crystal; space group; theory; remark; energy of mixing from SrAlGe and SrGaGe in the P-6m2 structure [meV/atom]
hexagonal strontium aluminum gallium germanide (Sr4Al3GaGe4); P-6m2; SevenNet-l3i5 (machine-learned potential); doubtful: the cell and its end members may not have kept one structure; -1.026